aqueous reaction of water with the SiCN model cluster Si(OH)$_{3}$-N(CH$_{3}$)SiH$_{3}$ that breaks the Si–N bond, pure water, 3 explicit water molecules added, via the associative pathway; ωB97M-V/SMD//B3LYP-D4 (remark: this method missed its lab check; ωB97M-V's Si-N barriers are far below those from measured etch rates); contribution of the gas-phase electronic energy to Δ‡G at T = 25 °C: 61.0 kJ/mol; implicit solvation term in ΔG‡ (25 °C): -31.2 kJ/mol; ZPE correction to the activation free energy at 25 °C: 8.0 kJ/mol; thermal enthalpy contribution to the Gibbs free energy of activation at 25 °C: -1.7 kJ/mol; −TΔS contribution to ΔG‡ at 25 °C: 44.4 kJ/mol
diamond cubic Si (Fd-3m), Al on Si's site next to Au on Si's site, charge 0, spin 1, about C3v symmetry, nucleus: Si with 4 Si at 2.34 to 2.36 Å, 3.91 Å from the atom with the most spin, mean of 6 alike; hybrid DFT (HSE06) (remark: the ground state is unsure; the isotropic part lacks core polarization); ²⁹Si principal hyperfine coupling constant (smallest in magnitude): -0.97 MHz; middle principal silicon-29 HFC value by magnitude: -1.17 MHz; largest-magnitude principal component of A(²⁹Si): -6.99 MHz
one H atom on free-standing graphene with a divacancy rebuilt as three pentagons and three heptagons, at the maximum of the minimum-energy path through the sheet; r2SCAN+rVV10 (remark: bonds of the sheet break open); harmonic frequency of the adsorbate's highest mode (frozen substrate): 2536 1/cm; 2nd highest guest harmonic frequency in the rigid-sheet approximation: 1517 1/cm; frozen-sheet harmonic wavenumber, 3rd highest guest mode, signed (negative for imaginary): -883 1/cm
clean (10$\bar{1}$0) surface of wurtzite ZnO, Cl atom (bonded to 2 Zn of the surface) of reacted HCl (split into Cl (on Zn) and H (on O)), areal coverage of 0.75 per square nanometer; r2SCAN ΔSCF on r2SCAN+rVV10 geometries (remark: not checked against measurements; other products may be lower); Cl 2p3/2 binding energy shift relative to Cl bonded to H in gas-phase HCl: -3.63 eV; Cl 2p3/2 BE shift, initial-state part (reference: Cl bonded to H in gas-phase HCl): -0.88 eV; Cl 2p3/2 BE shift due to final-state effects, referenced to Cl bound to H in HCl vapor: -2.75 eV